Relaxed structures from a DFT study of O on As's site at the As core of the perfect 60° dislocation in GaAs (F-43m)

They can include metastable forms and reference structures, such as a clean host or a free molecule. Learned potentials proposed many of the starting structures, and made any amorphous part.

The defect in the dipole's cell (As287Ga288O, charge -1), relaxed in r2SCAN:
576
Lattice="18.9511 -19.7375 -0.8986 22.6495 19.7375 0.508 0 0 16.0337" pbc="T T T"
As 24.83 -0.432 -0.218
As 23.022 -3.71 0.025
Ga 18.337 -2.885 0.017
Ga 25.326 -2.871 0.024
Ga 23.184 -6.174 0.149
As 16.102 -3.756 0.097
As 20.645 -16.866 0.202
Ga 23.03 -16.033 0.195
As 23.19 -13.564 0.232
Ga 25.555 -12.771 0.25
As 25.607 -10.278 0.234
Ga 20.931 -9.456 0.223
As 20.879 -6.994 0.169
As 27.96 -6.927 0.214
Ga 16.272 -6.191 0.225
As 30.337 -3.439 0.194
Ga 16.124 -16.036 0.261
As 16.277 -13.581 0.321
Ga 18.583 -12.744 0.261
As 18.627 -10.288 0.265
Ga 27.954 -9.45 0.276
Ga 30.3 -5.999 0.277
O 11.81 -1.081 0.291
Ga 14.072 -9.473 0.379
As 14.015 -7.054 0.38
Ga 11.739 -2.885 0.397
As 11.786 -10.276 0.504
Ga 32.874 -2.74 0.494
Ga 9.511 -6.233 0.605
As 7.203 -6.989 0.708
As 9.521 -3.829 0.688
As 40.417 -0.44 0.657
As 33.498 -0.316 0.735
Ga 35.91 0.447 0.689
Ga 5.185 -2.845 0.844
As 36.459 2.871 0.833
Ga 8.251 0.285 0.884
As 5.769 -0.446 1.036
Ga 1.19 0.435 1.039
Ga 32.138 3.979 1.005
Ga 34.445 7.056 0.955
As 8.814 2.734 1.131
As 29.902 3.12 1.143
As 32.132 6.368 1.055
Ga 27.571 7.102 1.237
Ga 29.836 10.334 1.155
Ga 11.326 3.427 1.282
As 11.311 5.982 1.261
Ga 13.643 6.897 1.334
As 13.654 9.426 1.28
As 27.542 9.525 1.251
Ga 22.973 10.285 1.347
Ga 25.337 13.596 1.329
Ga 25.45 3.755 1.414
As 18.404 6.149 1.415
As 25.323 6.202 1.352
Ga 20.709 6.983 1.405
As 20.668 9.443 1.376
Ga 15.995 10.258 1.351
As 16.06 12.75 1.355
As 23.03 12.74 1.374
Ga 18.419 13.551 1.395
As 25.512 16.044 1.407
As 16.263 2.821 1.485
As 23.217 2.865 1.51
Ga 18.557 3.687 1.501
As 18.615 16.016 1.454
Ga 20.991 16.86 1.459
As 14.582 -0.553 1.69
Ga 16.768 0.395 1.737
Ga 23.628 0.425 1.743
As 21.376 -0.439 1.77
As 28.278 -0.356 1.778
As 19.53 -3.719 2.039
Ga 21.803 -2.881 2
As 26.609 -3.658 2.072
Ga 14.971 -2.948 2.118
Ga 28.951 -2.771 2.126
Ga 30.268 0.913 2.065
Ga 19.539 -16.026 2.213
Ga 22.043 -12.738 2.236
As 22.096 -10.272 2.229
Ga 24.426 -9.457 2.228
As 17.426 -7.014 2.23
As 24.392 -6.979 2.168
Ga 19.704 -6.173 2.166
Ga 26.719 -6.141 2.193
As 17.199 -16.885 2.252
As 19.711 -13.567 2.257
Ga 15.183 -12.725 2.339
As 29.118 -10.328 2.301
Ga 17.487 -9.459 2.274
As 31.475 -6.895 2.312
As 15.201 -10.291 2.369
Ga 12.882 -6.252 2.403
As 12.775 -3.845 2.384
Ga 10.638 -9.485 2.522
Ga 33.851 -6.128 2.454
As 34.011 -3.64 2.504
As 10.615 -7.084 2.574
Ga 36.447 -2.864 2.565
Ga 6.09 -6.181 2.736
As 36.963 -0.432 2.682
Ga 39.347 0.419 2.67
As 6.184 -3.754 2.828
Ga 8.491 -3.045 2.759
Ga 32.569 0.737 2.783
Ga 35.462 3.797 2.857
As 35.539 6.22 2.937
As 9.111 -0.686 3.006
As 2.281 -0.419 3.026
Ga 4.68 0.42 3.027
As 33.171 3.092 2.977
As 5.208 2.857 3.094
Ga 7.655 3.612 3.122
Ga 30.999 7.135 3.081
As 30.969 9.537 3.136
Ga 28.761 3.917 3.165
As 7.758 6.107 3.161
As 28.721 6.325 3.224
Ga 10.137 6.876 3.241
As 12.675 2.697 3.328
As 24.119 9.464 3.343
Ga 12.487 10.307 3.263
Ga 26.401 10.322 3.27
As 26.439 12.755 3.316
As 26.601 2.92 3.424
Ga 14.992 3.625 3.442
As 14.879 6.113 3.365
As 21.885 6.165 3.415
Ga 17.203 6.961 3.406
Ga 24.164 7.016 3.36
As 17.178 9.439 3.366
Ga 19.506 10.262 3.381
As 19.57 12.728 3.396
Ga 21.901 13.564 3.388
Ga 24.437 16.89 3.423
Ga 13.196 0.23 3.495
As 19.773 2.858 3.533
Ga 22.043 3.709 3.499
As 22.097 16.021 3.451
Ga 20.197 0.415 3.749
Ga 27.049 0.503 3.73
As 17.952 -0.449 3.781
As 24.832 -0.431 3.792
As 23.024 -3.709 4.033
Ga 18.362 -2.887 4.033
Ga 25.328 -2.87 4.034
As 16.132 -3.767 4.128
As 20.647 -16.864 4.208
Ga 23.031 -16.033 4.201
As 23.191 -13.563 4.239
As 25.608 -10.278 4.242
Ga 20.931 -9.454 4.231
As 20.88 -6.994 4.178
As 27.96 -6.926 4.222
Ga 16.281 -6.203 4.242
Ga 23.186 -6.173 4.157
As 30.337 -3.438 4.202
Ga 16.122 -16.034 4.268
As 16.276 -13.58 4.328
Ga 25.556 -12.771 4.259
Ga 18.582 -12.742 4.268
As 18.627 -10.286 4.273
Ga 27.955 -9.448 4.286
Ga 30.3 -5.998 4.285
Ga 14.072 -9.472 4.389
As 14.019 -7.052 4.392
Ga 11.667 -3.03 4.404
As 11.162 -0.657 4.37
As 11.783 -10.269 4.505
Ga 32.873 -2.74 4.502
Ga 9.48 -6.346 4.614
As 7.167 -7.036 4.72
As 9.476 -3.966 4.726
As 40.425 -0.439 4.661
As 33.494 -0.316 4.743
Ga 35.905 0.448 4.695
As 36.458 2.872 4.84
Ga 5.186 -2.852 4.858
As 5.735 -0.439 5.044
Ga 8.175 0.332 5.004
Ga 1.205 0.436 5.035
Ga 32.138 3.98 5.013
Ga 34.443 7.062 4.96
As 8.832 2.75 5.136
As 32.131 6.37 5.062
As 29.902 3.119 5.151
Ga 27.563 7.087 5.246
Ga 29.818 10.297 5.165
Ga 11.366 3.441 5.289
As 11.318 5.995 5.27
Ga 13.651 6.915 5.345
As 13.657 9.439 5.29
As 27.526 9.506 5.26
Ga 25.338 13.595 5.337
Ga 25.447 3.75 5.423
As 18.407 6.151 5.423
As 25.316 6.195 5.361
Ga 20.711 6.984 5.415
As 20.671 9.445 5.385
Ga 16 10.267 5.361
Ga 22.976 10.285 5.356
As 23.032 12.741 5.382
As 16.062 12.757 5.364
Ga 18.422 13.555 5.403
As 25.512 16.045 5.412
As 16.261 2.83 5.492
As 23.215 2.863 5.52
Ga 18.559 3.684 5.513
As 18.618 16.02 5.462
Ga 20.994 16.862 5.465
As 14.47 -0.542 5.613
Ga 16.696 0.385 5.718
As 21.39 -0.442 5.79
As 28.277 -0.355 5.789
Ga 23.639 0.425 5.759
Ga 21.812 -2.884 6.014
As 19.54 -3.722 6.056
As 26.61 -3.659 6.082
Ga 14.944 -2.934 6.1
Ga 28.953 -2.771 6.136
Ga 30.268 0.914 6.078
Ga 19.537 -16.025 6.218
Ga 22.042 -12.736 6.243
As 22.096 -10.27 6.237
Ga 24.426 -9.454 6.236
As 17.432 -7.021 6.245
As 24.393 -6.978 6.177
Ga 19.709 -6.176 6.178
Ga 26.721 -6.141 6.204
As 17.198 -16.884 6.258
As 19.71 -13.566 6.264
Ga 15.183 -12.727 6.347
As 29.119 -10.326 6.31
Ga 17.489 -9.464 6.285
As 31.475 -6.893 6.321
As 15.202 -10.294 6.377
Ga 12.876 -6.26 6.415
As 12.756 -3.849 6.403
Ga 10.641 -9.506 6.538
Ga 33.851 -6.126 6.464
As 34.01 -3.639 6.512
As 10.614 -7.109 6.594
Ga 36.445 -2.863 6.572
Ga 6.079 -6.196 6.75
As 36.959 -0.431 6.686
Ga 39.341 0.42 6.668
As 6.165 -3.767 6.845
Ga 8.471 -3.08 6.777
Ga 32.57 0.737 6.793
Ga 35.462 3.798 6.864
As 35.538 6.222 6.943
As 2.276 -0.416 7.033
Ga 4.667 0.428 7.049
As 33.171 3.093 6.985
As 9.062 -0.713 7.062
As 5.209 2.86 7.102
Ga 7.661 3.612 7.139
Ga 30.997 7.127 7.092
As 30.966 9.527 7.147
Ga 28.76 3.913 7.174
As 7.76 6.107 7.169
As 28.718 6.32 7.233
As 12.672 2.697 7.342
Ga 10.14 6.88 7.253
Ga 12.487 10.311 7.274
Ga 26.395 10.314 7.281
As 26.429 12.748 7.327
As 26.599 2.917 7.434
As 14.878 6.116 7.375
As 21.883 6.161 7.425
Ga 17.204 6.961 7.414
Ga 24.161 7.011 7.37
As 17.178 9.44 7.374
As 24.114 9.46 7.353
Ga 19.507 10.262 7.389
As 19.571 12.728 7.404
Ga 21.901 13.564 7.396
Ga 24.436 16.889 7.431
Ga 13.159 0.227 7.49
As 19.769 2.855 7.544
Ga 14.989 3.627 7.452
Ga 22.04 3.704 7.509
As 22.097 16.021 7.457
Ga 20.172 0.409 7.746
Ga 27.049 0.502 7.743
As 17.918 -0.45 7.764
As 24.831 -0.433 7.808
As 23.028 -3.711 8.047
Ga 18.346 -2.885 8.034
Ga 25.331 -2.871 8.045
As 16.11 -3.759 8.119
As 20.642 -16.864 8.212
Ga 23.025 -16.026 8.207
As 23.19 -13.559 8.245
As 25.608 -10.276 8.249
Ga 20.932 -9.457 8.241
As 20.882 -6.997 8.189
As 27.961 -6.929 8.233
Ga 16.273 -6.198 8.245
Ga 23.187 -6.175 8.168
As 30.338 -3.439 8.212
Ga 16.124 -16.036 8.277
As 16.276 -13.582 8.338
Ga 25.556 -12.768 8.266
Ga 18.583 -12.746 8.278
As 18.628 -10.291 8.283
Ga 27.957 -9.452 8.299
Ga 30.301 -5.999 8.297
Ga 14.072 -9.478 8.397
As 14.016 -7.059 8.401
Ga 11.645 -3.02 8.428
As 11.129 -0.647 8.412
As 11.784 -10.279 8.521
Ga 32.874 -2.74 8.512
Ga 9.476 -6.357 8.628
As 7.162 -7.042 8.732
As 9.465 -3.977 8.747
As 40.408 -0.439 8.661
Ga 35.91 0.448 8.705
As 33.499 -0.316 8.753
As 36.458 2.873 8.849
Ga 5.17 -2.857 8.877
Ga 1.176 0.439 9.031
Ga 32.138 3.977 9.022
Ga 34.445 7.054 8.972
As 5.703 -0.441 9.063
Ga 8.144 0.316 9.068
As 32.131 6.365 9.072
As 8.82 2.737 9.152
As 29.903 3.116 9.16
Ga 29.815 10.29 9.174
Ga 11.352 3.435 9.305
As 11.314 5.99 9.28
Ga 27.56 7.082 9.255
As 13.655 9.435 9.3
As 27.522 9.501 9.27
Ga 25.331 13.59 9.348
Ga 25.443 3.745 9.433
As 18.402 6.147 9.433
As 25.312 6.19 9.371
Ga 13.647 6.91 9.356
Ga 20.707 6.979 9.425
As 20.666 9.441 9.394
Ga 15.998 10.264 9.37
Ga 22.971 10.281 9.366
As 23.025 12.737 9.391
As 16.06 12.754 9.372
Ga 18.42 13.553 9.411
As 25.5 16.039 9.422
As 16.25 2.826 9.503
As 23.209 2.86 9.531
Ga 18.549 3.681 9.523
As 18.614 16.018 9.468
Ga 20.989 16.86 9.47
As 14.464 -0.547 9.607
Ga 16.688 0.378 9.718
As 21.363 -0.443 9.797
As 28.28 -0.357 9.797
Ga 23.619 0.421 9.767
Ga 21.802 -2.884 10.018
As 19.529 -3.721 10.058
As 26.611 -3.66 10.092
Ga 14.936 -2.936 10.103
Ga 28.953 -2.773 10.146
Ga 30.271 0.911 10.086
Ga 19.54 -16.03 10.229
As 22.096 -10.274 10.247
Ga 24.426 -9.458 10.245
As 17.426 -7.019 10.248
As 24.394 -6.98 10.187
Ga 19.703 -6.176 10.184
Ga 26.721 -6.142 10.212
As 17.2 -16.886 10.268
As 19.712 -13.57 10.274
Ga 22.043 -12.741 10.254
As 29.119 -10.339 10.323
Ga 17.487 -9.463 10.292
As 31.475 -6.899 10.332
Ga 15.183 -12.727 10.357
As 15.201 -10.294 10.388
Ga 12.873 -6.263 10.422
As 12.751 -3.854 10.408
Ga 10.64 -9.506 10.55
Ga 33.851 -6.13 10.474
As 34.011 -3.641 10.522
As 10.612 -7.109 10.609
Ga 36.448 -2.865 10.582
As 36.965 -0.433 10.697
Ga 39.35 0.418 10.684
Ga 6.073 -6.199 10.761
Ga 8.461 -3.084 10.799
Ga 32.572 0.736 10.802
As 6.154 -3.773 10.857
Ga 35.463 3.797 10.875
As 2.225 -0.418 11.029
Ga 4.589 0.444 11.032
As 33.172 3.092 10.996
As 35.538 6.22 10.956
As 8.98 -0.713 11.128
As 5.194 2.862 11.104
Ga 30.997 7.126 11.101
Ga 7.649 3.615 11.151
Ga 28.761 3.911 11.182
As 7.755 6.109 11.174
As 28.718 6.318 11.241
As 30.965 9.525 11.156
Ga 10.14 6.858 11.273
Ga 12.485 10.302 11.287
Ga 26.391 10.31 11.29
As 26.423 12.744 11.337
As 12.656 2.684 11.356
As 26.599 2.916 11.442
As 14.87 6.106 11.386
As 21.877 6.156 11.435
Ga 17.195 6.954 11.424
Ga 24.156 7.007 11.379
As 17.173 9.433 11.384
As 24.11 9.455 11.363
Ga 19.502 10.257 11.399
As 19.565 12.723 11.413
Ga 21.895 13.56 11.405
Ga 24.42 16.884 11.439
Ga 13.141 0.215 11.481
Ga 14.972 3.616 11.465
Ga 22.031 3.699 11.52
As 22.085 16.017 11.465
As 19.757 2.851 11.555
Ga 27.048 0.5 11.747
As 17.882 -0.454 11.785
As 24.83 -0.434 11.809
Ga 20.144 0.405 11.76
Ga 18.342 -2.886 12.039
As 16.111 -3.764 12.117
As 23.022 -3.711 12.051
Ga 25.326 -2.872 12.051
As 20.644 -16.867 12.226
Ga 23.028 -16.037 12.222
Ga 20.931 -9.457 12.249
As 20.879 -6.996 12.195
As 27.96 -6.928 12.24
Ga 23.185 -6.175 12.174
As 30.338 -3.439 12.22
Ga 16.125 -16.037 12.286
As 16.277 -13.583 12.346
As 23.19 -13.566 12.257
Ga 25.555 -12.772 12.275
Ga 18.583 -12.745 12.286
As 18.627 -10.289 12.291
As 25.608 -10.279 12.259
Ga 27.955 -9.451 12.304
Ga 16.271 -6.2 12.252
Ga 30.3 -5.999 12.304
Ga 14.07 -9.474 12.407
As 14.013 -7.055 12.412
Ga 11.626 -3.02 12.423
As 11.106 -0.649 12.382
As 11.783 -10.274 12.534
Ga 32.875 -2.74 12.52
Ga 9.474 -6.339 12.64
As 7.164 -7.04 12.74
As 40.418 -0.442 12.681
Ga 35.911 0.447 12.714
As 9.449 -3.965 12.775
As 33.5 -0.317 12.761
Ga 5.147 -2.862 12.886
As 36.46 2.871 12.858
As 5.585 -0.439 13.033
Ga 32.138 3.979 13.032
Ga 34.444 7.058 12.983
Ga 7.969 0.248 13.148
Ga 1.194 0.435 13.062
As 8.765 2.688 13.144
As 32.131 6.368 13.083
As 29.902 3.119 13.17
Ga 29.815 10.294 13.182
Ga 11.297 3.336 13.333
As 11.305 5.935 13.298
Ga 27.561 7.084 13.263
As 13.649 9.415 13.311
As 27.523 9.503 13.278
Ga 25.445 3.746 13.439
As 18.393 6.135 13.442
As 25.314 6.191 13.378
Ga 13.628 6.879 13.37
Ga 20.7 6.973 13.435
As 20.662 9.435 13.403
Ga 15.99 10.252 13.38
Ga 22.967 10.277 13.375
As 16.057 12.746 13.382
As 23.021 12.732 13.401
Ga 18.417 13.548 13.421
Ga 25.325 13.587 13.358
As 25.484 16.034 13.43
As 16.231 2.807 13.514
As 23.212 2.86 13.536
Ga 18.534 3.668 13.536
As 18.614 16.015 13.48
Ga 20.99 16.858 13.484
As 14.38 -0.562 13.674
Ga 16.624 0.357 13.744
As 21.373 -0.444 13.792
As 28.278 -0.356 13.804
Ga 23.626 0.421 13.768
Ga 21.799 -2.885 14.026
As 19.525 -3.719 14.066
As 26.609 -3.659 14.098
Ga 14.936 -2.941 14.094
Ga 30.269 0.912 14.092
Ga 19.539 -16.029 14.24
As 24.392 -6.98 14.194
Ga 19.702 -6.174 14.191
Ga 26.719 -6.142 14.219
Ga 28.952 -2.772 14.153
As 17.2 -16.886 14.278
As 19.712 -13.569 14.283
Ga 22.043 -12.74 14.262
As 22.096 -10.273 14.255
As 29.118 -10.334 14.326
Ga 17.487 -9.461 14.3
Ga 24.426 -9.457 14.253
As 17.426 -7.017 14.256
As 31.475 -6.897 14.338
Ga 15.184 -12.727 14.365
As 15.202 -10.294 14.394
Ga 12.866 -6.253 14.43
As 12.752 -3.847 14.402
Ga 33.85 -6.129 14.481
As 34.011 -3.641 14.53
Ga 10.638 -9.494 14.563
As 10.609 -7.096 14.62
Ga 36.447 -2.865 14.591
As 36.964 -0.433 14.707
Ga 39.348 0.418 14.695
Ga 6.088 -6.167 14.763
Ga 8.465 -2.889 14.779
Ga 32.571 0.735 14.809
As 6.192 -3.743 14.852
Ga 35.464 3.796 14.882
As 9.264 -0.615 14.951
As 33.172 3.092 15.003
As 35.54 6.219 14.963
As 2.257 -0.42 15.065
Ga 4.645 0.423 15.095
As 5.205 2.854 15.122
Ga 7.661 3.612 15.147
Ga 30.997 7.131 15.11
Ga 28.76 3.916 15.191
As 7.755 6.107 15.186
As 28.719 6.323 15.25
As 30.967 9.532 15.165
Ga 10.137 6.867 15.263
Ga 12.484 10.304 15.29
Ga 26.399 10.322 15.298
As 26.438 12.756 15.343
As 12.581 2.496 15.406
As 26.6 2.919 15.45
As 14.842 6.039 15.394
As 21.884 6.16 15.441
Ga 17.172 6.919 15.431
Ga 24.162 7.013 15.386
As 17.162 9.409 15.391
As 24.117 9.462 15.371
Ga 19.492 10.245 15.407
As 19.562 12.715 15.422
Ga 21.893 13.557 15.415
Ga 14.91 3.519 15.479
Ga 22.039 3.704 15.524
As 22.089 16.015 15.479
Ga 24.427 16.885 15.457
As 19.768 2.853 15.558
Ga 13.139 -0.019 15.73
As 17.914 -0.451 15.775
Ga 20.168 0.406 15.753
Ga 27.047 0.502 15.755
